{"compound": "V7Ge", "space_group": "Pm-3", "method": "DFT-r2SCAN", "volume [Å³/atom]": 13}
{"compound": "CaAg₄In₂Ga", "space_group": "R3̄m, No. 166", "method": "DFT-r2SCAN", "volume [Å³/atom]": 21}
{"compound": "K₃Na₃MnI₈", "space_group": "R3̄m, No. 166", "method": "r2SCAN+U+rVV10", "volume [Å³/atom]": 39}
{"compound": "Co₂NbTe₃", "space_group": "P2₁/m, No. 11", "method": "r2SCAN+rVV10", "volume [Å³/atom]": 23}
{"compound": "SrCa3U2N6", "space_group": "C2/m", "method": "DFT-r2SCAN", "volume [Å³/atom]": 16}
{"compound": "V₂Ru₃Si", "space_group": "Cmmm, No. 65", "method": "DFT-r2SCAN", "volume [Å³/atom]": 13}
{"compound": "Sc₅Au₄Ga", "space_group": "P4/mmm, No. 123", "method": "DFT-r2SCAN", "volume [Å³/atom]": 19}
{"compound": "KTlSeO3", "space_group": "P-3m1", "method": "DFT-r2SCAN", "volume [Å³/atom]": 20}
{"compound": "MoGaGe", "space_group": "Fdd2, No. 43", "method": "DFT-r2SCAN", "volume [Å³/atom]": 15}
{"compound": "Sc₂NbRh₅B₂", "space_group": "P4/mbm, No. 127", "method": "DFT-r2SCAN", "volume [Å³/atom]": 14}
{"compound": "Ni₃IrGa", "space_group": "P2₁/c, No. 14", "method": "DFT-r2SCAN", "volume [Å³/atom]": 12}
{"compound": "BiNiO₃", "space_group": "P2₁/m, No. 11", "method": "r2SCAN+U", "volume [Å³/atom]": 12}
{"compound": "Mg₃Pd₆Pt", "space_group": "P2₁/m, No. 11", "method": "DFT-r2SCAN", "volume [Å³/atom]": 15}
{"compound": "Ca2NpVO6", "space_group": "P21/c", "method": "DFT-r2SCAN", "volume [Å³/atom]": 13}
{"compound": "TaCrPt₁₄", "space_group": "P4/mmm, No. 123", "method": "DFT-r2SCAN", "volume [Å³/atom]": 15}
{"compound": "TiNi2Pt", "space_group": "Cmcm", "method": "DFT-r2SCAN", "volume [Å³/atom]": 13}